Computed values

| formula | symmetry | system | method | electron affinity [eV] |
|---|---|---|---|---|
| MgCd2Zn2S5 | Imm2 | (010) surface, 7.9 Å film | r2SCAN | 3.78 |